With DFT-HSE06, we obtain for SrNiAs2 (Cmcm) (remark: doubtful) an electronic density of states near the Fermi level (within about 0.2 eV) of 0.253 states/eV per atom.